Task: estimate the r²SCAN result for ordered AlP0.5As0.5 in P3m1 (+1.5% uniaxial strain along [11-20], other dimensions held).
Answer: strain-induced change in total energy 2.316 meV/atom and uniaxial stress (tension positive) 2.257 GPa